Q: What does DD-PBE0 on HSE06 geometries give for a pair made of substitutional As on the Si site and substitutional O on the C site (As_Si–O_C) in 4H-SiC (4H polytype, charge +2, spin 1/2, on the hexagonal site of C and the quasi-cubic site of Si, about Cs symmetry, nucleus: As with 3 C at 1.90 Å, part of the defect and with the most spin) (remark: the isotropic part lacks core polarization)?
A: The Fermi contact hyperfine constant of ⁷⁵As is 957 MHz and the axial component T of the As-75 hyperfine tensor (A∥ = a_iso + 2T) is 193 MHz.

Task: estimate the r2SCAN on HSE06 geometries result for an As antisite on the Ga site (As_Ga) in cubic GaAs (charge +1, spin 1/2, about Td symmetry, nucleus: As with 4 As at 2.53 to 2.54 Å, part of the defect, 2.53 Å from the atom with the most spin) (remark: the isotropic part lacks core polarization; in a test radical the isotropic part was over 25% off the all-electron value).
Answer: Fermi contact hyperfine constant of ⁷⁵As 2770 MHz and axial component T of the As-75 hyperfine tensor (A∥ = a_iso + 2T) 0.00 MHz

Task: estimate the hybrid DFT (HSE06) result for a pair made of substitutional Al on the Si site and substitutional As on the Si site (Al_Si–As_Si) in alpha-quartz SiO2 (No. 154) (charge -1, spin 1/2, about C1 symmetry, nucleus: As with 4 O at 1.69 to 1.85 Å, part of the defect and with the most spin) (remark: this charge is never the stable one; the isotropic part lacks core polarization; in a test radical the isotropic part was over 25% off the all-electron value).
Answer: Fermi contact hyperfine constant of ⁷⁵As 4055 MHz and axial component T of the As-75 hyperfine tensor (A∥ = a_iso + 2T) 94.5 MHz

Task: estimate the PBEsol on HSE06 geometries result for As on Si's site next to a vacancy of Si in diamond cubic Si (Fd-3m) (charge 0, spin 1/2, about Cs symmetry, nucleus: As with 3 Si at 2.40 to 2.41 Å, part of the defect, 3.75 Å from the atom with the most spin) (remark: the isotropic part lacks core polarization; in a test radical the isotropic part was over 25% off the all-electron value).
Answer: Fermi contact hyperfine constant of ⁷⁵As 54.9 MHz and axial component T of the As-75 hyperfine tensor (A∥ = a_iso + 2T) 1.53 MHz

Task: estimate the PBEsol on HSE06 geometries result for substitutional As on the Zr site (As_Zr) in monoclinic ZrO2 (charge 0, spin 1/2, about C1 symmetry, nucleus: As with 4 O at 1.78 to 2.15 Å, part of the defect and with the most spin) (remark: this charge is never the stable one; the isotropic part lacks core polarization; in a test radical the isotropic part was over 25% off the all-electron value).
Answer: Fermi contact hyperfine constant of ⁷⁵As 4140 MHz and axial component T of the As-75 hyperfine tensor (A∥ = a_iso + 2T) 72.3 MHz

Task: estimate the r2SCAN on HSE06 geometries result for As on O's site in beta-Ga2O3 (C2/m) (charge +2, spin 1/2, on the O site with 3 Ga at a mean 1.91 Å, about C1 symmetry, nucleus: As with 1 O at 1.83 Å and 2 Ga at 2.31 to 2.48 Å, part of the defect and with the most spin) (remark: this charge is never the stable one; the isotropic part lacks core polarization; in a test radical the isotropic part was over 25% off the all-electron value).
Answer: Fermi contact hyperfine constant of ⁷⁵As 85.1 MHz and axial component T of the As-75 hyperfine tensor (A∥ = a_iso + 2T) 235 MHz

Q: What does DD-PBE0 on HSE06 geometries give for substitutional As on the Ga site (As_Ga) in hexagonal GaN (charge +1, spin 1/2, about C3v symmetry, nucleus: As with 4 N at 1.91 to 2.16 Å, part of the defect, 2.16 Å from the atom with the most spin) (remark: this charge is never the stable one; the isotropic part lacks core polarization)?
A: The Fermi contact hyperfine constant of ⁷⁵As is 4287 MHz and the axial component T of the As-75 hyperfine tensor (A∥ = a_iso + 2T) is 16.8 MHz.

Q: What does PBEsol on HSE06 geometries give for As on O's site in monoclinic HfO2 (P21/c) (charge +2, spin 1/2, on the O site with 3 Hf at a mean 2.08 Å, about C1 symmetry, nucleus: As with 1 O at 1.91 Å and 3 Hf at 2.56 to 2.83 Å, part of the defect and with the most spin) (remark: this charge is never the stable one; the isotropic part lacks core polarization; in a test radical the isotropic part was over 25% off the all-electron value)?
A: The Fermi contact hyperfine constant of ⁷⁵As is 199 MHz and the axial component T of the As-75 hyperfine tensor (A∥ = a_iso + 2T) is 190 MHz.